formula	symmetry	case	method	remark	result	experiment
tetragonal SbTe3	#123	-	DFT (PBEsol)	-	volume 30.8 Å³ per atom	-
TiNi4Al5	P4/mmm	on the lattice of CoNi4Al5	DFT (PBEsol)	-	phonon-limited resistivity at 300 K 11.5 μΩ cm	-
GeSiO4	Cmmm	-	SevenNet-0 (machine-learned potential)	-	formation energy -2.13 eV per atom	-
monoclinic BaHCl2	#10	-	PET-OMat-S (machine-learned potential)	-	shear modulus (Hill average) 9.89 GPa; Young's modulus (Hill average) 26.56 GPa; highest zone-centre vibration of the computed cell 4274 cm⁻¹; Poisson's ratio (Hill average) 0.343; longitudinal speed of sound in a polycrystal 3.505 km/s; transverse speed of sound in a polycrystal 1.715 km/s	-
BaPt4Ga	F-43m	-	DFT (PBEsol)	without LO-TO splitting	highest zone-center phonon 214 cm⁻¹	-
orthorhombic La2MnCoSi6	#38	-	hybrid DFT (HSE06)	-	density of states within about 0.4 eV of the Fermi level 0.295 states/eV per atom; shear modulus (Hill average) 73.60 GPa; Young's modulus (Hill average) 183.0 GPa; highest zone-centre vibration of the computed cell 408.3 cm⁻¹; energy of mixing from LaMnSi3 and LaCoSi3 in the I4mm structure -7.678 meV/atom; Poisson's ratio (Hill average) 0.243	-
monoclinic GaTe	#12	-	HSEsol	-	calculated band gap 1.57 eV	band gap 1.66 eV (layered, 300 K)
rhombohedral ordered Ga0.6Al0.4As0.4Sb0.6	#160	-	DFT (r2SCAN)	-	electron effective mass 0.08 electron masses	-